Calculated properties

Within r2SCAN meta-GGA, InTa3O9 (Pnma) is found to have a mean net atomic charge of In from Bader analysis of 2.07 e, a mean net atomic charge of Ta from Bader analysis of 3.04 e and a mean net atomic charge of O from Bader analysis of -1.24 e.
Within r2SCAN meta-GGA, La₄Pt₃Ga (Pmm2, No. 25) is found to have a mean net atomic charge of La from Bader analysis of 1.44 e, a mean net atomic charge of Pt from Bader analysis of -1.60 e and a mean net atomic charge of Ga from Bader analysis of -0.94 e.
Ca₅YIn₆ (Immm, No. 71) was studied in r2SCAN meta-GGA, where its mean net atomic charge of Ca from Bader analysis equals 1.31 e, its mean net atomic charge of Y from Bader analysis equals 1.46 e and its mean net atomic charge of In from Bader analysis equals -1.33 e.
Pb₂LaF₁₁ (Ibam, No. 72) was studied in r2SCAN meta-GGA, where its mean net atomic charge of Pb from Bader analysis equals 2.59 e, its mean net atomic charge of La from Bader analysis equals 2.45 e and its mean net atomic charge of F from Bader analysis equals -0.69 e.
Within r2SCAN meta-GGA, W₂Mn₅SiB₂ (P4/mbm, No. 127) is found to have a mean net atomic charge of W from Bader analysis of 0.64 e, a mean net atomic charge of Mn from Bader analysis of 0.15 e, a mean net atomic charge of Si from Bader analysis of -0.14 e and a mean net atomic charge of B from Bader analysis of -0.94 e.
Nb₄FeCo (I422, No. 97) was studied in r2SCAN meta-GGA, where its mean net atomic charge of Nb from Bader analysis equals 0.55 e, its mean net atomic charge of Fe from Bader analysis equals -0.97 e and its mean net atomic charge of Co from Bader analysis equals -1.22 e.
BiMn₂GaS₆ (P2₁/m, No. 11) was studied in r2SCAN meta-GGA, where its mean net atomic charge of Bi from Bader analysis equals 1.32 e, its mean net atomic charge of Mn from Bader analysis equals 1.34 e, its mean net atomic charge of Ga from Bader analysis equals 1.32 e and its mean net atomic charge of S from Bader analysis equals -0.89 e.
Within r2SCAN meta-GGA, Pd2MnIn (Fm-3m) is found to have a mean net atomic charge of Pd from Bader analysis of -0.72 e, a mean net atomic charge of Mn from Bader analysis of 0.87 e and a mean net atomic charge of In from Bader analysis of 0.58 e.
Ca₂Ni₄ZnSb₃ (P-4m2, No. 115) was studied in r2SCAN meta-GGA, where its mean net atomic charge of Ca from Bader analysis equals 1.41 e, its mean net atomic charge of Ni from Bader analysis equals -0.42 e, its mean net atomic charge of Zn from Bader analysis equals 0.08 e and its mean net atomic charge of Sb from Bader analysis equals -0.41 e.
SrRhAs2 (Cmcm) was studied in r2SCAN meta-GGA, where its mean net atomic charge of Sr from Bader analysis equals 1.43 e, its mean net atomic charge of Rh from Bader analysis equals -0.43 e and its mean net atomic charge of As from Bader analysis equals -0.50 e.
WMoNi₁₄ (P4/mmm, No. 123) was studied in r2SCAN meta-GGA, where its mean net atomic charge of W from Bader analysis equals 0.86 e, its mean net atomic charge of Mo from Bader analysis equals 0.82 e and its mean net atomic charge of Ni from Bader analysis equals -0.12 e.
Rb₂BaCdBr₆ (P2₁/c, No. 14) was studied in r2SCAN+rVV10, where its mean net atomic charge of Rb from Bader analysis equals 0.85 e, its mean net atomic charge of Ba from Bader analysis equals 1.55 e, its mean net atomic charge of Cd from Bader analysis equals 1.12 e and its mean net atomic charge of Br from Bader analysis equals -0.73 e.
Within r2SCAN meta-GGA, Ba₄HfTi₃O₁₂ (I4mm, No. 107) is found to have a mean net atomic charge of Ba from Bader analysis of 1.58 e, a mean net atomic charge of Hf from Bader analysis of 2.65 e, a mean net atomic charge of Ti from Bader analysis of 2.31 e and a mean net atomic charge of O from Bader analysis of -1.32 e.
Ir₅Ga₃ (Cmmm, No. 65) was studied in r2SCAN meta-GGA, where its mean net atomic charge of Ir from Bader analysis equals -0.53 e and its mean net atomic charge of Ga from Bader analysis equals 0.89 e.
Ba2Pd4SbAs3 (P-4m2) was studied in r2SCAN meta-GGA, where its mean net atomic charge of Ba from Bader analysis equals 1.30 e, its mean net atomic charge of Pd from Bader analysis equals -0.39 e, its mean net atomic charge of Sb from Bader analysis equals 0.12 e and its mean net atomic charge of As from Bader analysis equals -0.39 e.
MnAu₈Zn₅ (I-4, No. 82) was studied in r2SCAN meta-GGA, where its mean net atomic charge of Mn from Bader analysis equals 1.04 e, its mean net atomic charge of Au from Bader analysis equals -0.52 e and its mean net atomic charge of Zn from Bader analysis equals 0.63 e.
Within r2SCAN meta-GGA, CaYAgSn (F-43m, No. 216) is found to have a mean net atomic charge of Ca from Bader analysis of 1.33 e, a mean net atomic charge of Y from Bader analysis of 1.56 e, a mean net atomic charge of Ag from Bader analysis of -1.14 e and a mean net atomic charge of Sn from Bader analysis of -1.76 e.
Within r2SCAN+rVV10, Cs₄Ge₃Br₁₀ (I4/mmm, No. 139) is found to have a mean net atomic charge of Cs from Bader analysis of 0.86 e, a mean net atomic charge of Ge from Bader analysis of 0.99 e and a mean net atomic charge of Br from Bader analysis of -0.64 e.
Within r2SCAN meta-GGA, Sc₂Mn₃Ge (Ama2, No. 40) is found to have a mean net atomic charge of Sc from Bader analysis of 1.42 e, a mean net atomic charge of Mn from Bader analysis of -0.48 e and a mean net atomic charge of Ge from Bader analysis of -1.40 e.
Within r2SCAN meta-GGA, La₂Cu₂SnSi (P-6m2, No. 187) is found to have a mean net atomic charge of La from Bader analysis of 1.55 e, a mean net atomic charge of Cu from Bader analysis of -0.48 e, a mean net atomic charge of Sn from Bader analysis of -0.96 e and a mean net atomic charge of Si from Bader analysis of -1.18 e.
Cs₂Ce₂PuS₆ (C2/m, No. 12) was studied in r2SCAN+rVV10, where its mean net atomic charge of Cs from Bader analysis equals 0.82 e, its mean net atomic charge of Ce from Bader analysis equals 1.95 e, its mean net atomic charge of Pu from Bader analysis equals 1.87 e and its mean net atomic charge of S from Bader analysis equals -1.23 e.
Within r2SCAN meta-GGA, Tm₄RhIn (F-43m, No. 216) is found to have a mean net atomic charge of Tm from Bader analysis of 1.03 e, a mean net atomic charge of Rh from Bader analysis of -2.55 e and a mean net atomic charge of In from Bader analysis of -1.57 e.
Within r2SCAN meta-GGA, Ba₂Au₃ZnSn₄ (P-4m2, No. 115) is found to have a mean net atomic charge of Ba from Bader analysis of 1.31 e, a mean net atomic charge of Au from Bader analysis of -1.04 e, a mean net atomic charge of Zn from Bader analysis of -0.03 e and a mean net atomic charge of Sn from Bader analysis of 0.13 e.
Within r2SCAN+rVV10, GeAs₂Te₄ (Pnma, No. 62) is found to have a mean net atomic charge of Ge from Bader analysis of 0.40 e, a mean net atomic charge of As from Bader analysis of 0.17 e and a mean net atomic charge of Te from Bader analysis of -0.19 e.
Within r2SCAN meta-GGA, BaAu₆Ga₂Ge₂ (P-1, No. 2) is found to have a mean net atomic charge of Ba from Bader analysis of 1.47 e, a mean net atomic charge of Au from Bader analysis of -0.60 e, a mean net atomic charge of Ga from Bader analysis of 0.61 e and a mean net atomic charge of Ge from Bader analysis of 0.45 e.
BaNi₃Cu₂ (P6/mmm, No. 191) was studied in r2SCAN meta-GGA, where its mean net atomic charge of Ba from Bader analysis equals 1.14 e, its mean net atomic charge of Ni from Bader analysis equals -0.26 e and its mean net atomic charge of Cu from Bader analysis equals -0.18 e.
BaLaSb₂Te₆ (P2₁/c, No. 14) was studied in r2SCAN+rVV10, where its mean net atomic charge of Ba from Bader analysis equals 1.41 e, its mean net atomic charge of La from Bader analysis equals 1.71 e, its mean net atomic charge of Sb from Bader analysis equals 0.61 e and its mean net atomic charge of Te from Bader analysis equals -0.72 e.
Within r2SCAN meta-GGA, Cs₂RbInF₆ (Fm-3m, No. 225) is found to have a mean net atomic charge of Cs from Bader analysis of 0.93 e, a mean net atomic charge of Rb from Bader analysis of 0.90 e, a mean net atomic charge of In from Bader analysis of 2.17 e and a mean net atomic charge of F from Bader analysis of -0.82 e.
LaYRhGa (Amm2, No. 38) was studied in r2SCAN meta-GGA, where its mean net atomic charge of La from Bader analysis equals 1.19 e, its mean net atomic charge of Y from Bader analysis equals 1.55 e, its mean net atomic charge of Rh from Bader analysis equals -1.59 e and its mean net atomic charge of Ga from Bader analysis equals -1.16 e.
Li₂Sn(OH)₆·2H₂O (P2₁/c, No. 14) was studied in r2SCAN+rVV10, where its mean net atomic charge of Li from Bader analysis equals 0.90 e, its mean net atomic charge of Sn from Bader analysis equals 2.61 e, its mean net atomic charge of O from Bader analysis equals -1.33 e and its mean net atomic charge of H from Bader analysis equals 0.62 e.
ScRuPdIn (F-43m) was studied in r2SCAN meta-GGA, where its mean net atomic charge of Sc from Bader analysis equals 1.58 e, its mean net atomic charge of Ru from Bader analysis equals -0.99 e, its mean net atomic charge of Pd from Bader analysis equals -0.94 e and its mean net atomic charge of In from Bader analysis equals 0.36 e.
KPd₂Se₃ (R-3m, No. 166) was studied in r2SCAN+rVV10, where its mean net atomic charge of K from Bader analysis equals 0.82 e, its mean net atomic charge of Pd from Bader analysis equals 0.16 e and its mean net atomic charge of Se from Bader analysis equals -0.38 e.